{"formula": "4H-carborundum", "sg": "P63mc", "case": "Fe interstitial, 4H polytype, charge +1, spin 3/2, about C3v symmetry, nucleus: Si with 4 C at 1.86 to 1.88 Å, 3.93 Å from the atom with the most spin, mean of 3 alike", "xc": "r²SCAN on HSE06 geometries", "Voronoi spin population of the atom [electrons]": 0.017}
{"formula": "gaseous GaH2(NMe3)⁻", "case": "singlet, anion of: dihydrido(trimethylamine)gallium", "xc": "ωB97X-D3(BJ)", "Ga–H interatomic distance (central atom to ligand) [Å]": 1.722, "distance between Ga and N [Å]": 2.481, "∠H–Ga–H [degrees]": 96, "angle H-Ga-N [degrees]": 84}